According to HISS, the Si(Hf)–H(i) center in monoclinic HfO2 (P21/c) (total spin moment of 0 μB in the +1 charge state and 1 μB in the 0 charge state) (remark: one charge is never the lowest (negative U); one vibration describes it poorly; from an extrapolated curve; such barriers missed their lab check, and real ones can be far lower) has a classical capture barrier from the configuration-coordinate curves (electron capture at charge +1) of 0.32 eV and a Marcus capture barrier (electron capture at charge +1) of 0.22 eV. At the r²SCAN level, Ni on Ti's site in anatase TiO2 (I41/amd) (net spin 1 μB at charge -1 and 2 μB at charge -2) (remark: the carrier changes its orbital on the way; such barriers missed their lab check, and real ones can be far lower) shows a classical capture barrier from the configuration-coordinate curves (electron capture at charge -1) of 0.02 eV and a Marcus capture barrier (electron capture at charge -1) of 0.02 eV. According to DD-r2SCAN, the Hf(Ga)–v(Ga) center in β-Ga2O3 (Ga sites with 4 O ligands, mean bond length 1.84 Å, and 4 O ligands, mean bond length 1.84 Å, net spin moment 2 μB when the charge is +2 and 1 μB when it is +1) (remark: one charge is never the lowest (negative U); the pair isn't bound at some charges; the carrier changes its orbital on the way; one vibration describes it poorly; the host also self-traps holes; from an extrapolated curve; such barriers missed their lab check, and real ones can be far lower) has a classical capture barrier from the configuration-coordinate curves (hole capture at charge +1) of 0.00 eV. According to r²SCAN, the N(Si)–O(i) center in diamond cubic Si (total spin moment of 0 μB in the +1 charge state and 1 μB in the 0 charge state) (remark: the carrier changes its orbital on the way; such barriers missed their lab check, and real ones can be far lower) has a classical capture barrier from the configuration-coordinate curves (hole capture at charge 0) of 0.13 eV. According to HISS, the C(O) defect in wurtzite OZn (P63mc) (μ_tot(q = +3) = 1 μB, μ_tot(q = +2) = 0 μB, q = +3 in a metastable atomic configuration) (remark: one charge is never the lowest (negative U); such barriers missed their lab check, and real ones can be far lower) has a classical capture barrier from the configuration-coordinate curves (electron capture at charge +3) of 0.21 eV, a Marcus capture barrier (electron capture at charge +3) of 0.13 eV, a classical capture barrier from the configuration-coordinate curves (hole capture at charge +2) of 0.05 eV and a Marcus capture barrier (hole capture at charge +2) of 0.03 eV. According to HSE, the Al(Hf) defect in HfO4Zr (Pc) (total spin moment of 2 μB in the +1 charge state and 1 μB in the 0 charge state) (remark: the same atoms are lower as another defect; the host also self-traps holes; from an extrapolated curve; such barriers missed their lab check, and real ones can be far lower) has a classical capture barrier from the configuration-coordinate curves (hole capture at charge 0) of 0.10 eV and a Marcus capture barrier (hole capture at charge 0) of 0.11 eV. At the HSE level, the O(i)–O(i) center in beta-N4Si3 (P63/m) (total spin moment of 1 μB in the -1 charge state and 0 μB in the -2 charge state) (remark: from an extrapolated curve; such barriers missed their lab check, and real ones can be far lower) shows a classical capture barrier from the configuration-coordinate curves (hole capture at charge -2) of 0.27 eV. At the DD-r2SCAN level, the C(As)–v(As) center in zinc blende AsGa (total spin moment of 1 μB in the +1 charge state and 0 μB in the 0 charge state) (remark: one charge is never the lowest (negative U); one vibration describes it poorly; from an extrapolated curve; such barriers missed their lab check, and real ones can be far lower) shows a classical capture barrier from the configuration-coordinate curves (hole capture at charge 0) of 0.16 eV and a Marcus capture barrier (hole capture at charge 0) of 0.12 eV. At the HISS level, the Ga(Al)–v(N) center in wurtzite AlN (P63mc) (total spin moment of 1 μB in the +2 charge state and 0 μB in the +1 charge state) (remark: such barriers missed their lab check, and real ones can be far lower) shows a classical capture barrier from the configuration-coordinate curves (hole capture at charge +1) of 0.01 eV and a Marcus capture barrier (hole capture at charge +1) of 0.00 eV. According to HISS, the v(B) defect in c-BN (μ_tot(q = +1) = 2 μB, μ_tot(q = 0) = 3 μB, q = +1 in a metastable atomic configuration) (remark: may be a broken-symmetry spin state; such barriers missed their lab check, and real ones can be far lower) has a classical capture barrier from the configuration-coordinate curves (hole capture at charge 0) of 0.08 eV and a Marcus capture barrier (hole capture at charge 0) of 0.07 eV. At the HISS level, interstitial C next to interstitial C in 4H-SiC (P63mc) (net spin 1 μB at charge +1 and 0 μB at charge 0) (remark: such barriers missed their lab check, and real ones can be far lower) shows a classical capture barrier from the configuration-coordinate curves (electron capture at charge +1) of 1.99 eV, a Marcus capture barrier (electron capture at charge +1) of 2.30 eV and a Marcus capture barrier (hole capture at charge 0) of 0.04 eV. At the r²SCAN level, the Ag(Si) defect in zinc blende GeSi (alloy with ordered site occupancy, spin-only moment 1 μ_B at charge state 0, 2 μ_B at charge state -1) (remark: the spin is unsure; the carrier changes its orbital on the way; such barriers missed their lab check, and real ones can be far lower) shows a classical capture barrier from the configuration-coordinate curves (electron capture at charge 0) of 0.65 eV, a Marcus capture barrier (electron capture at charge 0) of 0.72 eV and a Marcus capture barrier (hole capture at charge -1) of 0.43 eV. At the HSE level, Ir on Ti's site in tetragonal SrTiO3 (I4/mcm) (net spin 3 μB at charge +2 and 2 μB at charge +1) (remark: the carrier changes its orbital on the way; depends on the cell's size; may include a distortion of the host itself; from an extrapolated curve; such barriers missed their lab check, and real ones can be far lower) shows a classical capture barrier from the configuration-coordinate curves (electron capture at charge +2) of 0.40 eV. At the r²SCAN level, the N(O)–v(In) center in bixbyite In2O3 (In site with 6 O ligands, mean bond length 2.19 Å, net spin moment 1 μB when the charge is +3 and 0 μB when it is +2) (remark: it has rearranged away from the named sites; one charge is never the lowest (negative U); the same atoms are lower as another defect; one charge would lose its carrier to a band; such barriers missed their lab check, and real ones can be far lower) shows a classical capture barrier from the configuration-coordinate curves (electron capture at charge +3) of 0.47 eV. According to r²SCAN, the Al(i) defect in alpha-Al2O3 (total spin moment of 0 μB in the +3 charge state and 1 μB in the +2 charge state) (remark: one charge is never the lowest (negative U); such barriers missed their lab check, and real ones can be far lower) has a classical capture barrier from the configuration-coordinate curves (hole capture at charge +2) of 1.25 eV. According to r²SCAN, Rh on In's site in zinc-blende InP (F-43m) (net spin 2 μB at charge 0 and 3 μB at charge -1) (remark: the spin is unsure; such barriers missed their lab check, and real ones can be far lower) has a classical capture barrier from the configuration-coordinate curves (electron capture at charge 0) of 0.06 eV, a Marcus capture barrier (electron capture at charge 0) of 0.06 eV and a Marcus capture barrier (hole capture at charge -1) of 0.49 eV. According to r²SCAN, vanadium at the La position in A-type La2O3 (μ_tot(q = -1) = 3 μB, μ_tot(q = -2) = 4 μB, q = -1 in a metastable atomic configuration) (remark: it has rearranged away from the named sites; such barriers missed their lab check, and real ones can be far lower) has a classical capture barrier from the configuration-coordinate curves (electron capture at charge -1) of 0.11 eV. According to HISS, the P(Ga) defect in zinc blende GaP (F-43m) (total spin moment of 1 μB in the +1 charge state and 0 μB in the 0 charge state) (remark: the carrier changes its orbital on the way; one vibration describes it poorly; from an extrapolated curve; such barriers missed their lab check, and real ones can be far lower) has a classical capture barrier from the configuration-coordinate curves (hole capture at charge 0) of 0.00 eV. According to HSE, the H(i) defect in bixbyite O3Y2 (total spin moment of 0 μB in the +1 charge state and 1 μB in the 0 charge state) (remark: one charge is never the lowest (negative U); from an extrapolated curve; such barriers missed their lab check, and real ones can be far lower) has a classical capture barrier from the configuration-coordinate curves (electron capture at charge +1) of 0.10 eV and a Marcus capture barrier (electron capture at charge +1) of 0.11 eV.